Simulation summary

compound; case; functional; remark; energy of the heaped or upright form less the flat-lying form [eV]
cluster of 6 Mo atoms on the bare TiN(100) surface; unreacted on the surface; DFT-PBEsol; the same calculation in r2SCAN+rVV10 missed its lab check; 0.45